amorphous InGaZnO$_{4}$ quenched at 270 K/ps, In atom (neighbours O at 2.08, 2.16 and 2.25 Å; nearest metal Ga at 3.14 Å; 3.79 Å from the defect) with the most spin in its sphere at an O vacancy holding one H (charge 0; as H on metal; the missing O was bonded to 2 In, 1 Ga and 1 Zn; nearest metals Ga at 1.8 Å, Zn at 2.0 Å, In at 2.3 Å, In at 3.6 Å and In at 3.7 Å) by HSE06 on r²SCAN geometries (remark: not checked against measurements; a learned potential made the glass; this method's Ga and In couplings were 30 to 70% too small in two measured radicals; the isotropic part lacks core polarization; this form is never the stable one in HSE06) -> isotropic hyperfine interaction with the indium-115 nucleus 6634 MHz, ¹¹⁵In hyperfine interaction along the principal axis of weakest coupling 6566 MHz, ¹¹⁵In HFCC (intermediate-magnitude principal component) 6569 MHz, principal ¹¹⁵In hyperfine coupling constant of greatest magnitude 6768 MHz
a-In-Ga-O (cation ratio In:Ga = 1:2), In atom (neighbours O at 2.04, 2.05, 2.08 and 2.13 Å; nearest metal Ga at 3.12 Å; 5.6 Å from the defect) at an O vacancy (charge +1; the missing O was bonded to 1 In and 2 Ga; nearest metals Ga at 2.0 Å, In at 2.0 Å, Ga at 2.5 Å, Ga at 3.0 Å and Ga at 3.4 Å) by HSE06 on r²SCAN geometries (remark: not checked against measurements; a learned potential made the glass; this method's Ga and In couplings were 30 to 70% too small in two measured radicals; the isotropic part lacks core polarization; this form is never the stable one in HSE06) -> isotropic hyperfine interaction with the indium-115 nucleus 74.8 MHz, ¹¹⁵In hyperfine interaction along the principal axis of weakest coupling 73.1 MHz, ¹¹⁵In HFCC (intermediate-magnitude principal component) 73.4 MHz, principal ¹¹⁵In hyperfine coupling constant of greatest magnitude 78.0 MHz
a-In-Ga-O (cation ratio In:Ga = 3:1), In atom (neighbours O at 2.08, 2.12, 2.15, 2.20 and 2.43 Å; nearest metal Ga at 3.12 Å; 2.33 Å from the defect) at an O vacancy with one H 2.6 Å away (charge 0; as H on metal; the missing O was bonded to 2 In and 1 Ga; the metals nearest to the vacant site are Ga at 1.9 Å, In at 2.3 Å, In at 2.3 Å, Ga at 3.0 Å and In at 3.4 Å) by HSE06 on r²SCAN geometries (remark: not checked against measurements; a learned potential made the glass; this method's Ga and In couplings were 30 to 70% too small in two measured radicals; the isotropic part lacks core polarization; this form is never the stable one in HSE06) -> isotropic hyperfine interaction with the indium-115 nucleus 208 MHz, ¹¹⁵In hyperfine interaction along the principal axis of weakest coupling 197 MHz, ¹¹⁵In HFCC (intermediate-magnitude principal component) 198 MHz, principal ¹¹⁵In hyperfine coupling constant of greatest magnitude 229 MHz
a-In–Ga–Zn–O with cation ratio In:Ga:Zn = 2:1:1, In atom (neighbours O at 2.09, 2.12 and 2.17 Å; H at 1.91 Å; nearest metal Ga at 3.17 Å; 1.71 Å from the defect) with the most spin in its sphere at an O vacancy holding one H (charge 0; as H on metal; the missing O was bonded to 2 In and 1 Ga; nearest metals In at 1.7 Å, Ga at 2.0 Å, In at 2.2 Å, Zn at 3.8 Å and In at 3.9 Å) by LAK on r²SCAN geometries (remark: not checked against measurements; a learned potential made the glass; it may ionize in a larger cell; the isotropic part lacks core polarization; this form is never the stable one in HSE06) -> isotropic hyperfine interaction with the indium-115 nucleus 2306 MHz, ¹¹⁵In hyperfine interaction along the principal axis of weakest coupling 2233 MHz, ¹¹⁵In HFCC (intermediate-magnitude principal component) 2244 MHz, principal ¹¹⁵In hyperfine coupling constant of greatest magnitude 2442 MHz